Simulation summary

LAK gives Mo2S3Se (P3m1) (+1.5% biaxial strain in the (0001) plane) a harmonic average of the effective mass of holes over crystal directions of 0.671 m0.
rVV10 gives AlGaIn₄P₆ (Cm) (-3% uniaxial strain along [100]) a harmonic average of the effective mass of holes over crystal directions of 0.209 m0.